Computed values

crystal, space group, case, measured, functional, remark, effective mass of electrons [m_e]
monoclinic ZnCd2WN4, "Pc, no. 7", "(001) biaxial strain, ε = +0.75%", -, PBEsol, -, 0.74
NaLiP2Se4, Cm, on the lattice of NaLiAs2Se4, -, mBJ, -, 0.12
tetragonal Pb2ZrTiO6, "P4mm, no. 99", -, -, PBE, doubtful, 0.91
β-Si3N4, "P6_3/m, no. 176", -, "Si3N4 (amorphous): electron mass 0.5 m_e (film, approximate value)", revPBE, -, 0.51
BaSrHf2O6, Amm2, -, -, PBEsol, -, 0.57
B3N2As, Cm, -, -, rev-vdW-DF2, -, 0.44
LaTaO4, P-4m2, -, -, PBEsol, -, 0.81
cubic Mg3CdO4, "Pm-3m, no. 221", lattice parameters set to Mg3NiO4 values, -, PBEsol, -, 0.31
orthorhombic Sr3ZnHF7, "Amm2, no. 38", -, -, revPBE+D3(BJ), doubtful, 1.28
triclinic Al12P6As3BiSb2, "P1, no. 1", -, -, r2SCAN, doubtful, 0.32
orthorhombic TiSiO4, "Imm2, no. 44", -, -, PBEsol+U, doubtful, 5.16
cubic Tl2TeCl6, "Fm-3m, no. 225", -, -, GLLB-SC, -, 0.51
Ge3N4, P31c, -, -, PBEsol, -, 0.26
orthorhombic SnGe2SiO8, "Imm2, no. 44", -, -, PBE, -, 0.25
orthorhombic In2BP2As, "Imm2, no. 44", -, -, LDA, doubtful: the gap is so narrow that the bands may be inverted, 0.29
trigonal Sc2Ge2Te5, "P-3m1, no. 164", -3.6% strain applied along the [0001] axis, -, rev-vdW-DF2, doubtful, 0.52